1. amorphous In-Zn oxide (In:Zn = 1:3), O atom (bonded to 3 In and 1 Zn at 2.02 to 2.45 Å), defect-free, quenched sample 1: r²SCAN with semicore states (remark: such values missed their lab check; a learned potential made the glass) quadrupole coupling C_Q of ¹⁷O 4.11 MHz
2. gas-phase reaction SnF2Cl2 → SnF2Cl + Cl: a collision-limit estimate on ωB97M(2)//PBE0-D3(BJ) (remark: not checked against measurements) log10 of an upper bound on the high-pressure rate constant in s⁻¹ (200 °C) -21.6, log10 of an upper bound on the high-pressure rate constant in s⁻¹ (300 °C) -14.8, log10 of an upper bound on the high-pressure rate constant in s⁻¹ (400 °C) -10.0